First-principles data

[r²SCAN] tetragonal Bi2Pd2TiCa in I-42d: volume = 23.0 Å³ per atom
[r²SCAN] Cr3C2N in P-62m: shear modulus = 288 GPa, Young's modulus = 687 GPa
[Boltzmann equation in r2SCAN] orthorhombic BiYCs3Sb in Pccm: share of the lattice thermal conductivity that is tunnelling between modes at 300 K by the Boltzmann equation in r2SCAN = 21.43 %, ratio of the best direction's lattice thermal conductivity to the worst's at 300 K by the Boltzmann equation in r2SCAN = 2.27, lattice thermal conductivity in its worst direction at 300 K by the Boltzmann equation in r2SCAN = 0.27 W/(m K), mean width of the phonons, as a share of their frequency, at 300 K by the Boltzmann equation in r2SCAN = 4.04 %, mean lattice thermal conductivity in r2SCAN at 300 K = 0.40 W/(m K)
[r²SCAN] CuAlSi2As4 in Pc: bulk modulus = 82 GPa